formula & space group & method & result \\
\hline
VMnP₂O₇ & No. 5 & r2SCAN+U & site moments (Mn) 4.27 μB; site moments (V) -2.27 μB \\
C₁₇H₂₂N₂O₂ & No. 1 & r2SCAN+rVV10 & calculated least direct gap 4.02 eV \\
HfSr₂S₄ & No. 55 & r2SCAN+rVV10 & bulk over shear modulus 1.83; longitudinal sound speed 4.74 km/s; transverse sound speed 2.67 km/s; mean sound speed 2.97 km/s; Debye temperature 304 K; minimum lattice thermal conductivity 0.66 W/(m K) \\
AgYSrS₃ & No. 63 & r²SCAN & nearest neighbours (Ag–S) 2.49 Å; nearest neighbours (Y–S) 2.79 Å; nearest neighbours (Sr–S) 2.97 Å \\
Mn₅V₄Ta & No. 123 & r²SCAN & nearest neighbours (V–Mn) 2.54 Å; nearest neighbours (Ta–Mn) 2.78 Å \\
AuMg₅ & No. 65 & r²SCAN & nearest neighbours (Mg–Au) 2.89 Å; nearest neighbours (Mg–Mg) 2.98 Å \\
Ru₂NdGe₂ & No. 139 & r²SCAN & absorption of a small sphere in water (400 to 700 nm) 17 μm²/μm³; absorption of a small sphere in water (700 to 1350 nm) 7.8 μm²/μm³ \\
IrI₂Br & No. 12 & r2SCAN+rVV10 & energy above hull 7 meV/atom; cohesive energy 3.25 eV/atom; density 7.07 g/cm³; formation energy with spin-orbit coupling -0.236 eV/atom \\
PuCa₃Br₈ & No. 166 & r2SCAN+rVV10 & site moments (Pu) 5.51 μB \\
GaNiY₄ & No. 11 & r²SCAN & electrons per atom (filled shells, Ga 4p) 2.6; band centre from the Fermi level (filled shells, Ga 4p) -1.34 eV \\
ZrY₇ & No. 225 & r²SCAN & states at the Fermi level 1.23 per eV per atom \\
NaCoS₂O₈ & No. 12 & r2SCAN+U shifted to the HSE06 gap & refractive index at 589 nm (along c) 1.94; refractive index at 589 nm (at 8° from b) 2.10; refractive index at 589 nm (nearly perpendicular to the bc plane) 2.15 \\